- Ag2Se (disilver selenide) in #225, (001) plane strained biaxially by -2.4%: PET-OMAD-S (machine-learned potential) energy relative to the unstrained cell -1.198 meV/atom, mean in-plane stress, positive in tension 0.203 GPa
- MoFeAl6 in #12, (100) plane strained biaxially by -2.4%: MACE-MPA-0 (machine-learned potential) energy relative to the unstrained cell 16.47 meV/atom, mean in-plane stress, positive in tension -8.312 GPa
- CdZnSe2 in R3m, +4.5% biaxial strain in the (0001) plane, other dimensions held: GGA-PBEsol energy relative to the unstrained cell 35.16 meV/atom, mean in-plane stress, positive in tension 4.702 GPa
- Sb2OS2 (antimony oxysulfide), sheet, uniaxial strain of +4.8% in the sheet plane, transverse to the shortest primitive vector, no Poisson relaxation: r²SCAN energy relative to the unstrained cell 6.306 meV/atom, uniaxial stress, positive in tension 0.980 N/m
- orthorhombic tridymite (silicon(IV) oxide) in #20, uniaxial strain ε = -1% along [010]: non-SCC DFTB (tight binding) energy relative to the unstrained cell 0.303 meV/atom, uniaxial stress, positive in tension -0.665 GPa
- ordered Ge2.5Si0.5N4 in #82, (001) plane strained biaxially by +1%: GGA-PBEsol energy relative to the unstrained cell 1.797 meV/atom, mean in-plane stress, positive in tension 2.648 GPa
- Ba2SnTiO6 in #225, ε = +2% along [001], all other strain components zero: rigid-ion Morse (force field) energy relative to the unstrained cell 3.732 meV/atom, uniaxial stress, positive in tension 4.303 GPa
- LaSiGeTaO8 in I-4m2, +0.75% biaxial strain in the (100) plane: GGA-PBEsol energy relative to the unstrained cell 1.789 meV/atom, mean in-plane stress, positive in tension 3.280 GPa